According to r2SCAN+U+rVV10, BiFe<sub>3</sub>O<sub>6</sub> (No. 148) has a magnetic moment per atom of 0.0 μB/atom.
According to r2SCAN, In<sub>3</sub>N (No. 115) has a heat of formation of 0.1 eV per atom.
According to r2SCAN, GeS<sub>3</sub> (No. 19) has a heat of formation of -0.2 eV per atom.
According to r2SCAN+rVV10, NaSbF<sub>6</sub> (sodium hexafluoroantimonate) (No. 148) has a magnetic moment per atom of 0.0 μB/atom.